zinc-blende GeSi, substitutional Li impurity at the Si site (Li_Si) by DD-RSH-CAM (remark: a further charge may be stable) -> lowest charge state that is stable -2 e
CuAu-ordered GaAlAs2 in P-4m2, interstitial Mg atom (Mg_i), an ordered alloy by HSE06 (remark: a further charge may be stable; a lower state may be missing; the guest may have taken a host atom's site; this method missed its lab check) -> lowest charge state that is stable 0.00 e
Al7 N8 Sc1 in Cm, substitutional P impurity at the Al site (P_Al), an ordered alloy, on the 2a site with 4 N neighbours at a mean 1.91 Å by HSE06 (remark: a charge may not be stable) -> lowest charge state that is stable -4 e
C1 N4 Si2 in Aea2, substitutional In impurity at the Si site (In_Si) by DD-RSH-CAM (remark: a lower state may be missing; the carriers may be the host's own; a charge may not be stable; a further charge may be stable; this method missed its lab check) -> lowest charge state that is stable -3 e
CdI2-type HfS2, interstitial B atom (B_i) by r²SCAN+rVV10 with HSE06 band edges (remark: a lower state may be missing) -> lowest charge state that is stable 0.00 e
ferroelectric orthorhombic HfO2, substitutional Zr impurity at the Hf site (Zr_Hf) by r²SCAN with HSE06 band edges (remark: the carriers may be the host's own; a charge may not be stable; a further charge may be stable) -> lowest charge state that is stable -4 e
B-Ta2O5 in C2/c, W on Ta's site by r²SCAN with HSE06 band edges (remark: a charge may not be stable) -> lowest charge state that is stable -3 e
diamond-cubic Ge in Fd-3m, Pt on Ge's site by HSE06 (remark: a charge may not be stable; a further charge may be stable; this method missed its lab check) -> lowest charge state that is stable -2 e
yttrium aluminum garnet (Y3Al5O12), substitutional Hf impurity at the Y site (Hf_Y) by DD-RSH-CAM (remark: a lower state may be missing; the carriers may be the host's own; a charge may not be stable; a further charge may be stable; this method missed its lab check) -> lowest charge state that is stable -1 e
wurtzite InN, interstitial Ta atom (Ta_i) by DD-RSH-CAM (remark: a lower state may be missing; a further charge may be stable; this method missed its lab check) -> lowest charge state that is stable 0.00 e
Ga1 In1 O4 Zn1 in R3m, substitutional Be impurity at the In site (Be_In) by HSE06 (remark: not checked against measurements) -> lowest charge state that is stable -1 e
cubic Y2O3, substitutional Mo impurity at the Y site (Mo_Y), on the 8a site with 6 O neighbours at a mean 2.28 Å by DD-RSH-CAM (remark: the carriers may be the host's own; a charge may not be stable) -> lowest charge state that is stable -1 e
wurtzite BeO, interstitial Cl atom (Cl_i) by r²SCAN with HSE06 band edges (remark: a lower state may be missing; the guest may have taken a host atom's site) -> lowest charge state that is stable -1 e
Ge1 Si3 in P-4m2, substitutional I impurity at the Ge site (I_Ge), an ordered alloy by r²SCAN with HSE06 band edges (remark: this method missed its lab check) -> lowest charge state that is stable 0.00 e
wurtzite CdS in P6_3mc, substitutional As impurity at the S site (As_S) by HSE06 (remark: a further charge may be stable; not checked against measurements) -> lowest charge state that is stable -1 e
ZnTe in F-43m, Sn on Te's site by DD-RSH-CAM -> lowest charge state that is stable -2 e
MgAl2O4 spinel in Fd-3m, interstitial F atom (F_i) by DD-RSH-CAM (remark: a lower state may be missing; a further charge may be stable; this method missed its lab check) -> lowest charge state that is stable -1 e
Te-I, C on a lattice site (C_Te) by r²SCAN+rVV10 with HSE06 band edges (remark: a further charge may be stable; a charge may not be stable; this method missed its lab check) -> lowest charge state that is stable -2 e
α-MoTe2, substitutional Y impurity at the Mo site (Y_Mo) by HSE06 (remark: a charge may not be stable; not checked against measurements) -> lowest charge state that is stable -3 e
MgO in Fm-3m, interstitial F by HSE06 (remark: a lower state may be missing; a further charge may be stable; this method missed its lab check) -> lowest charge state that is stable -1 e
ZrO2 in P42/nmc, Ce on Zr's site by HSE06 (remark: not checked against measurements) -> lowest charge state that is stable -1 e
cubic AlP, interstitial Ti atom (Ti_i) by r²SCAN with HSE06 band edges (remark: a lower state may be missing; a further charge may be stable) -> lowest charge state that is stable 0.00 e
alpha-Al2O3 in R-3c, Cr on Al's site by DD-RSH-CAM (remark: this method missed its lab check) -> lowest charge state that is stable -2 e
zinc-blende SiC, substitutional Rh impurity at the Si site (Rh_Si) by HSE06 (remark: a lower state may be missing; a charge may not be stable; a further charge may be stable) -> lowest charge state that is stable -1 e
InSb-I, substitutional H impurity at the Sb site (H_Sb) by r²SCAN+rVV10 with HSE06 band edges (remark: a charge may not be stable; a further charge may be stable; this method missed its lab check) -> lowest charge state that is stable 0.00 e
antimonselite (Sb2Se3), substitutional Y impurity at the Sb site (Y_Sb), on the 4c site with 6 Se neighbours at a mean 2.95 Å by DD-RSH-CAM (remark: a charge may not be stable; the carriers may be the host's own) -> lowest charge state that is stable -2 e
tetragonal BaTiO3, substitutional Rh impurity at the Ti site (Rh_Ti) by DD-RSH-CAM (remark: the perfect host is probably unstable at 0 K; a further charge may be stable) -> lowest charge state that is stable -3 e
wurtzite GaN in P63mc, Re on Ga's site by HSE06 (remark: a further charge may be stable) -> lowest charge state that is stable 0.00 e
cristobalite-like GeSe2 in I-42d, substitutional vanadium impurity at the Ge site by r²SCAN+rVV10 with HSE06 band edges (remark: a charge may not be stable; a further charge may be stable; this method missed its lab check) -> lowest charge state that is stable -3 e
zinc-blende GaP in F-43m, Ge on Ga's site by HSE06 (remark: a lower state may be missing; a charge may not be stable; a further charge may be stable; this method missed its lab check) -> lowest charge state that is stable -1 e
cubic SrTiO3 in Pm-3m, substitutional Si impurity at the Ti site (Si_Ti) by HSE06 (remark: a further charge may be stable) -> lowest charge state that is stable 0.00 e
O6 Pb2 Ti1 Zr1 in R3m, substitutional Mo impurity at the Pb site (Mo_Pb), on the 3a site with 9 O neighbours at a mean 2.77 Å by DD-RSH-CAM (remark: a lower state may be missing; the carriers may be the host's own; a charge may not be stable; a further charge may be stable) -> lowest charge state that is stable -4 e